Calculated properties

At the Tersoff (force field) level, Ge9Si5 (#160) shows a shear modulus (Hill average) of 56.85 GPa, a Young's modulus (Hill average) of 138.9 GPa, an elastic constant C11 of 166.5 GPa, an elastic constant C12 of 45.74 GPa, an elastic constant C13 of 37.30 GPa and an elastic constant C33 of 174.3 GPa.
According to PET-OMat-S+D3(BJ) (machine-learned potential), wurtzite InSb (P63mc) has a lowest optical phonon at the zone centre (negative if imaginary) of 19.64 cm⁻¹.
According to PBE, ScGa2Al2N5 (#12) has a density of 5.313 g/cm³, a mean distance to the nearest neighbour of 2.060 Å, a lattice constant a of 9.902 Å, a lattice constant b of 3.016 Å, a lattice constant c of 7.393 Å and a β of the conventional cell of 119.2 °.
At the MACE-MPA-0 (machine-learned potential) level, RuNi3Si8 (Cmmm) shows a lowest optical phonon at the zone centre (negative if imaginary) of 68.36 cm⁻¹.